DFT results

Within DFT (r2SCAN), tetragonal ordered Cd₀.₂Hg₀.₈Se (I4̄) is found to have an average volume per atom of 29.4 Å3/atom.

Within hybrid DFT (HSE06), tetragonal SnCuNb₂ (P4/mmm) (remark: without LO-TO splitting) is found to have a highest optical phonon frequency at Γ of 254 cm-1.

rhombohedral MnV₃Hf₂ (R3̄m) was studied in AM05, where its average volume per atom equals 15.1 Å3/atom.

CaPbMo2O8 (I-4) was studied in DFT-PBEsol, where its speed of sound (longitudinal, polycrystalline) equals 4.559 km s⁻¹, its polycrystalline transverse sound velocity equals 2.328 km s⁻¹ and its elastic Debye temperature θD equals 323.9 K.

ilmenite-type LiNbO3 (R-3) was studied in r2SCAN+D3(BJ)-ATM, where its ε(0) equals 20.8. In the lab, LiNbO3 (R3c) shows a static permittivity of 28 (single crystal, along polar axis).

Within HSE06+D3, monoclinic C₂HgN₂Se₂ (P2₁/c) is found to have a length of lattice vector a of 6.115 Å, a b of 4.319 Å, a c of 12.00 Å, a crystal density of 4.306 g cm⁻³, an average distance from each atom to its closest neighbor of 1.540 Å and an interaxial angle β in the conventional cell of 92.17 °.

Within DFT-PBEsol, TiNiSi4 (P4/mmm) is found to have an E_form of -0.45 eV atom⁻¹.

Within DFT (r2SCAN), tetragonal GaNi₆Hf (P4/mmm) is found to have a basal-plane ρe-ph at 300 K of 18.90 uOhm cm, a ρc (phonon-limited, 300 K) of 17.31 uOhm cm, an e-ph coupling constant of 0.117 and a mean free path le of conduction electrons at 300 K of 13.04 nm.

Within hybrid DFT (HSE06), tetragonal ZnHg₂CdTe₄ (P4̄m2) is found to have a lowest q = 0 optical phonon frequency ν_opt (minus sign if imaginary) of 25.39 cm-1.

rhombohedral TiSn₂Te₆ (R3̄) was studied in rVV10 (remark: doubtful: it relaxed to a cell whose proportions differ from the given one's by over 8%), where its E_form equals -0.26 eV atom⁻¹.

Within hybrid DFT (HSE06), tetragonal Al₄Ta (I4/m) is found to have a density of states N(E) averaged over approximately EF ± 0.2 eV of 0.436 states/eV per atom.

Within PET-OMAD-S (machine-learned potential), trigonal Si₄CGe₃ (P3m1) is found to have an E_form of 0.25 eV atom⁻¹.